| Compound | Case | Functional | Remark | Ru 3d5/2 chemical shift referenced to the substrate's own Ru 3d5/2 line [eV] |
|---|---|---|---|---|
| bare RuAl(110) | surface Ru atom (bonded to H, 6 Al and 4 Ru, and to S of the adsorbate; 0.1 Å above the adsorbate-free surface's top heavy atom; one of 2 alike) beside reacted H2S (split into S (on Al and Ru) and 2 × H (on Ru)), coverage 1.00 per nm² | RPBE ΔSCF on r2SCAN+rVV10 geometries | its lab check passed, but had no case like this; other products may be lower | 0.43 |